First-principles data

compound	symmetry	system	theory	remark	defect relaxation volume for q = 0 [Å3]	rate of change of formation energy with (001) in-plane biaxial tensile strain at charge 0 [meV/%]	strain derivative of the defect formation energy for uniaxial stress along [100] (tensile strain positive), charge state 0, minimum over defect orientations [meV/%]	strain sensitivity of the defect formation energy under [100] uniaxial tensile stress, signed maximum over orientations (q = 0) [meV/%]
4H-SiC	P63mc	Ge on Si's site next to a vacancy of C, in its lowest form at each charge	HSE06	not checked against measurements	0.4	8	-54	117